Relaxed structures from a DFT study of interstitial F at the coincidence interface of tetragonal MoSi2(110) with Si-terminated 3C-SiC(111)

They can include metastable forms and reference structures, such as a clean host or a free molecule. Learned potentials proposed many of the starting structures, and made any amorphous part.

A slab (C36FMo24Si84, net moment 8.6 μB), relaxed in r2SCAN with the first 30 atoms held:
145
Lattice="9.0347 0 0 4.4959 7.8367 0 0 0 34.61" pbc="T T F"
Si 11.976 5.209 14.015
Si 10.463 7.821 14.015
Si 9.02 0.008 14.079
Si 4.449 2.593 14.068
Si 10.499 2.619 14.06
Si 7.482 7.828 14.06
Si 7.46 2.6 14.18
Si 5.953 5.201 14.18
Si 8.967 5.21 14.155
C 2.943 1.721 14.632
C 11.991 6.961 14.568
C 5.921 1.676 14.744
C 4.386 4.327 14.744
C 7.457 4.336 14.736
C 10.523 4.35 14.737
C 8.995 6.988 14.737
C 9.022 1.736 14.808
C 5.981 6.987 14.808
Si 11.908 6.913 16.448
Si 2.877 1.683 16.521
Si 9.576 2.962 16.745
Si 7.32 6.857 16.745
Mo 5.128 0.347 16.794
Mo 0.604 0.366 16.828
Mo 2.838 4.3 16.794
Si 7.329 1.659 16.888
Si 5.136 2.991 16.867
Si 5.072 5.556 16.888
Si 9.637 5.598 16.912
Mo 7.377 4.289 16.978
Si 4.47 2.605 6.506
Si 7.476 2.604 6.509
Si 10.484 2.603 6.497
Si 5.965 5.213 6.509
Si 8.971 5.212 6.506
Si 11.987 5.213 6.515
Si 7.461 7.823 6.497
Si 10.472 7.829 6.515
Si 13.486 7.827 6.512
C 2.96 1.731 7.111
C 5.973 1.733 7.138
C 8.983 1.733 7.132
C 4.461 4.343 7.138
C 7.469 4.342 7.14
C 10.479 4.341 7.129
C 5.959 6.955 7.132
C 8.965 6.954 7.128
C 11.981 6.955 7.132
Si 2.959 1.73 9.01
Si 5.973 1.734 9.038
Si 8.983 1.734 9.032
Si 4.462 4.343 9.038
Si 7.468 4.341 9.04
Si 10.475 4.339 9.028
Si 5.96 6.954 9.032
Si 8.961 6.951 9.028
Si 11.979 6.955 9.033
C 4.46 0.86 9.647
C 2.951 3.466 9.647
C 10.469 6.08 9.649
C 1.459 0.862 9.651
C 7.482 0.861 9.663
C 5.968 3.473 9.685
C 8.97 3.472 9.678
C 4.455 6.086 9.663
C 7.461 6.078 9.678
Si 1.461 0.863 11.542
Si 4.463 0.858 11.535
Si 2.951 3.469 11.535
Si 10.466 6.078 11.539
Si 7.483 0.861 11.558
Si 5.97 3.474 11.591
Si 8.961 3.474 11.582
Si 4.456 6.087 11.558
Si 7.458 6.069 11.582
C 11.978 5.209 12.14
C 10.464 7.823 12.14
C 4.457 2.598 12.178
C 7.468 2.582 12.242
C 10.475 2.604 12.176
C 5.942 5.218 12.242
C 8.975 5.215 12.226
C 7.457 7.815 12.176
C 13.499 7.835 12.183
Si 1.71 1.007 18.996
Si 10.774 3.627 19.027
Si 8.493 7.565 19.027
Si 13.022 7.559 19.002
Si 6.226 0.985 19.062
Mo 3.975 2.319 19.078
Mo 8.5 2.322 19.107
Si 6.241 3.632 19.119
Si 3.938 4.935 19.062
Si 8.49 4.934 19.116
Mo 6.23 6.242 19.107
Mo 10.751 6.244 19.103
Mo 0.6 0.365 21.346
Mo 5.115 0.363 21.345
Si 2.862 1.675 21.313
Si 7.384 1.674 21.321
Si 5.085 2.962 21.324
Si 9.619 2.968 21.324
Mo 2.845 4.282 21.345
Si 5.112 5.597 21.321
Si 9.641 5.601 21.316
Si 7.346 6.892 21.324
Si 11.868 6.891 21.325
Mo 7.363 4.282 21.365
Si 1.72 1.013 23.587
Si 6.233 1.014 23.586
Mo 3.979 2.322 23.603
Mo 8.499 2.323 23.606
Si 6.239 3.631 23.597
Si 10.764 3.632 23.588
Si 3.966 4.928 23.586
Si 8.487 4.933 23.59
Mo 6.229 6.242 23.606
Mo 10.749 6.243 23.611
Si 8.492 7.555 23.588
Si 13.012 7.554 23.584
Mo 0.6 0.365 25.848
Mo 7.362 4.282 25.848
Mo 5.103 0.386 25.86
Si 2.875 1.683 25.884
Si 7.387 1.68 25.868
Si 5.084 2.963 25.885
Si 9.609 2.967 25.868
Mo 2.858 4.261 25.86
Si 5.117 5.598 25.868
Si 9.635 5.598 25.868
Si 7.339 6.886 25.868
Si 11.858 6.886 25.866
Mo 8.498 2.323 28.03
Mo 6.228 6.242 28.03
Mo 10.746 6.242 28.014
Si 1.675 0.988 28.083
Si 6.249 0.963 28.099
Si 6.286 3.659 28.083
Si 10.747 3.684 28.099
Si 8.463 4.92 28.13
Si 3.929 4.968 28.099
Si 8.527 7.516 28.098
Si 13.028 7.564 28.129
Mo 3.98 2.323 28.261
F 3.98 2.324 30.176
